K2CaMnBr6 (R-3) by HSE06 hybrid DFT -> calculated VBM–CBM gap 5.2 eV